RhLiS2 (P-3m1) / PET-OMat-S (machine-learned potential) / bulk modulus B0: 74 GPa
InGeI3 (Cmcm) / GGA-PBEsol / bulk modulus B0: 24 GPa
PdCo2Ti2 (P4/mbm) / EAM (force field) / bulk modulus B0: 134 GPa
Cu2AgAsS4 (Pmn21) / PET-OMat-S (machine-learned potential) / bulk modulus B0: 65 GPa
PdNi3GeSi (P3m1) / PET-OMat-S (machine-learned potential) / bulk modulus B0: 170 GPa
ScPO4 (Cmcm) / GAM / bulk modulus B0: 92 GPa
Ag4CuNi4 (C2/m) / PET-OMat-S (machine-learned potential) / bulk modulus B0: 123 GPa
KSrBi (P4/nmm) / PET-OMAD-S (machine-learned potential) / bulk modulus B0: 14 GPa
InAuSc (P-6m2) / MACE-MPA-0 (machine-learned potential) / bulk modulus B0: 89 GPa
ordered AlSb0.5P0.5 (P-4m2) / SOGGA11 / bulk modulus B0: 69 GPa
Pd3Pt4Ru (I4/mmm) / GGA-PBEsol / bulk modulus B0: 262 GPa
Pt2PdCoSe6 (R-3) / r²SCAN / bulk modulus B0: 65 GPa
TaCuAg2Te4 (P-42m) / PET-OMat-S (machine-learned potential) / bulk modulus B0: 21 GPa
Hg4Mg2S2TeSe3 (P1) / GGA-PBEsol / bulk modulus B0: 50 GPa
ZnAg6Au5 (Immm) / GGA-PBEsol / bulk modulus B0: 141 GPa
Ir3Ti3SiGe2 (P-62m) / PET-MAD-S 1.6 (machine-learned potential) / bulk modulus B0: 178 GPa